First-principles data

crystal; case; theory; remark; result
aminated monoclinic HfO2(001), with 3.8 bridging NH2 and 3.8 bridging OH per nm², after adding 3.8 HF per nm²; one impact of a neutral 25 eV Ar atom, incident along the normal, on a line that passes 0.12 Å from F 0.3 Å above the top and 1.94 Å from Hf 0.8 Å below the top, slab at 0 K, at the moment of the greatest force on the projectile; r2SCAN molecular dynamics; "the total energy wasn't well conserved; one trajectory, not a mean"; Ek(projectile) 11.51 eV
clean Cu(111); one impact of a neutral 50 eV Ar atom, incident along the normal, on a line that passes 1.39 Å from Cu at the top and 1.43 Å from Cu at the top, slab at 0 K, depths below the host's highest atom, negative above it; r2SCAN molecular dynamics; one trajectory, not a mean; "instantaneous projectile kinetic energy (t = 0.8 fs) 50.03 eV; instantaneous projectile kinetic energy (t = 5 fs) 49.96 eV; instantaneous projectile kinetic energy (t = 9.2 fs) 49.58 eV; instantaneous projectile kinetic energy (t = 13.4 fs) 47.99 eV; instantaneous projectile kinetic energy (t = 17.8 fs) 42.16 eV; instantaneous projectile kinetic energy (t = 22.7 fs) 26.53 eV"
pristine MgO(100); one impact of a neutral 25 eV Ar atom, incident along the normal, on a line that passes 0.62 Å from O at the top and 1.48 Å from Mg at the top, slab at 0 K, depths below the host's highest atom, negative above it; r2SCAN molecular dynamics; "the total energy wasn't well conserved; one trajectory, not a mean"; "instantaneous projectile kinetic energy (t = 84.4 fs) 0.68 eV; instantaneous projectile kinetic energy (t = 122.9 fs) 4.45 eV; instantaneous projectile kinetic energy (t = 136.2 fs) 5.56 eV; instantaneous projectile kinetic energy (t = 148.5 fs) 6.10 eV; instantaneous projectile kinetic energy (t = 172.2 fs) 6.27 eV"
Si(111), with one CH3 on each top Si atom; one impact of a neutral 25 eV Ar atom, incident along the normal, on a line that passes 1.03 Å from H 2.3 Å above the top and 1.30 Å from H 2.3 Å above the top, slab at 0 K, depths below the host's highest atom, negative above it; r2SCAN molecular dynamics; one trajectory, not a mean; "instantaneous projectile kinetic energy (t = 41 fs) 13.10 eV; instantaneous projectile kinetic energy (t = 49.2 fs) 10.17 eV; instantaneous projectile kinetic energy (t = 84.9 fs) 4.66 eV; instantaneous projectile kinetic energy (t = 110.8 fs) 0.93 eV; instantaneous projectile kinetic energy (t = 135.3 fs) 0.27 eV; instantaneous projectile kinetic energy (t = 294.5 fs) 0.35 eV"
SiO2 in the α-cristobalite phase with 4.9 F atoms per nm² on its (101) facet; one impact of a neutral 50 eV Ar atom, incident along the normal, aimed at a point 0.1 Å from the highest Si atom, on a line that passes 0.72 Å from F 1.3 Å above the top and 0.10 Å from Si 0.1 Å below the top, slab at 0 K, depths below the host's highest atom, negative above it; r2SCAN molecular dynamics; one trajectory, not a mean; "instantaneous projectile kinetic energy (t = 26.2 fs) 13.46 eV; instantaneous projectile kinetic energy (t = 37.8 fs) 3.46 eV; instantaneous projectile kinetic energy (t = 65.9 fs) 4.48 eV; instantaneous projectile kinetic energy (t = 94.2 fs) 3.95 eV; instantaneous projectile kinetic energy (t = 140.2 fs) 3.90 eV; instantaneous projectile kinetic energy (t = 168.9 fs) 3.89 eV"
free monolayer of h-BN; one impact of a neutral 25 eV Ar atom, incident along the normal, aimed at a point 0.1 Å from the highest B atom, on a line that passes 0.10 Å from B at the top and 1.38 Å from N at the top, slab at 0 K, depths below the host's highest atom, negative above it; r2SCAN molecular dynamics; one trajectory, not a mean; "instantaneous projectile kinetic energy (t = 1.2 fs) 25.03 eV; instantaneous projectile kinetic energy (t = 7.1 fs) 24.88 eV; instantaneous projectile kinetic energy (t = 13 fs) 23.56 eV; instantaneous projectile kinetic energy (t = 19.1 fs) 17.65 eV; instantaneous projectile kinetic energy (t = 24.4 fs) 6.84 eV; instantaneous projectile kinetic energy (t = 32.8 fs) 0.33 eV"
clean W(110); one impact of a neutral 35 eV Ar atom, incident along the normal, aimed at a point 0.1 Å from the middle of the widest gap between the top atoms, on a line that passes 1.57 Å from W at the top and 1.73 Å from W at the top, slab at 0 K, depths below the host's highest atom, negative above it; r2SCAN molecular dynamics; one trajectory, not a mean; "instantaneous projectile kinetic energy (t = 37.9 fs) 5.53 eV; instantaneous projectile kinetic energy (t = 78.5 fs) 4.37 eV; instantaneous projectile kinetic energy (t = 104.1 fs) 6.14 eV; instantaneous projectile kinetic energy (t = 127.6 fs) 6.43 eV; instantaneous projectile kinetic energy (t = 151 fs) 6.38 eV"
free sheet of graphene; one impact of a neutral 25 eV Ar atom, incident along the normal, aimed at a point 0.1 Å from the highest C atom, on a line that passes 0.10 Å from C at the top and 1.36 Å from C at the top, slab at 0 K, depths below the host's highest atom, negative above it; r2SCAN molecular dynamics; one trajectory, not a mean; "instantaneous projectile kinetic energy (t = 71.9 fs) 1.23 eV; instantaneous projectile kinetic energy (t = 95.3 fs) 1.50 eV"